Computed values

When the reaction GeH4(g) → GeH3* + H* (dissociative adsorption) at the two atoms of one dimer (bare Si and bare Si) on clean Si(001)-2×1 at an in-plane strain of +1.5% (2.44 nm² surface cell) is calculated with r²SCAN+rVV10, the d(Ge–Si) at the TS (bond formed) is 2.99 angstrom, the d(H–Si) at the TS (bond formed) is 1.60 angstrom, the TS bond length of the Ge–H bond that is cleaved is 1.81 angstrom and the lower bound on ν_imag at the transition state is 210 cm-1.